{"formula": "CaCuAs", "sg": "Pnma", "xc": "HSE06", "computed smallest direct band-gap energy Eg,dir [eV]": 0.59}
{"formula": "RaCu₂O₂", "sg": "No. 141", "xc": "HSE06", "computed smallest direct band-gap energy Eg,dir [eV]": 2.60, "computed band gap with SOC [eV]": 2.57}